With DFT-r2SCAN, we obtain for a Ge atom occupying a Ga lattice site (GeGa) in Al₇GaSr₂ (P4̄m2, no. 115) (1-in-4 replacement) a DOS within ~0.4 eV of E_F of 0.238 states/eV per atom.